compound, symmetry, functional, result
Ni5Pd3, R-3m, r²SCAN, computed band gap 0.00 eV
Sc2Hf2ZrSi3, Cmcm, r²SCAN, net moment 0.00 μB per atom
Na2CuSbS4, I-4, HSE, energy of formation -0.68 eV per atom
GaAl3B5, P-6m2, r²SCAN, net moment 0.00 μB per atom
AlThTaO6, P212121, HSE, computed least direct gap 5.45 eV; density 8.27 g/cm³; energy above competing phases 76 meV/atom
TlTi6O4N4, P-1, r²SCAN, computed band gap 0.00 eV
(010) Zn2Ge3O8 surface, Pmn2_1, r²SCAN, surface energy 1.02 J/m²
Ba2LaFe2O6F, P4/nmm, r2SCAN+U, energy of formation -2.86 eV per atom
Cd(NH3)2F2, C2/m, HSE, computed band gap 5.32 eV
Ti2TaO2N, P-6m2, r²SCAN, shear modulus 159 GPa; Young's modulus 393 GPa
In2GaO4F, Pnma, r²SCAN, computed least direct gap 1.99 eV; computed band gap with spin-orbit coupling 1.97 eV
ScHf2Ti6N11, C2/m, r²SCAN, density 6.30 g/cm³; energy above competing phases 53 meV/atom; cohesive energy 6.68 eV/atom; states at Fermi level 0.23 per eV per atom